DFT results

## LaZnKH6 (P3m1, No. 156)
GGA-PBEsol results
volume per atom: 11 Å³ per atom

## zinc silicon nitride (P3m1, No. 156), +2.4% (0001) biaxial strain
PET-OMAD-S (machine-learned potential) results
volume per atom: 11 Å³ per atom